Sr3LaMn2W2O12 (space group P1)
functional: r2SCAN+U
average Bader volume per Sr atom: 16.0 Å^3
average Bader volume per La atom: 17.9 Å^3
average Bader volume per Mn atom: 9.5 Å^3
average Bader volume per W atom: 9.0 Å^3
average Bader volume per O atom: 13.2 Å^3